HSE run on CaMg2PBi (P3m1) finished: theoretical electronic band gap = 1.19 eV
GGA-PBE run on CdSc2O4 (Fd-3m) finished: cell volume per atom = 13.4 Å3/atom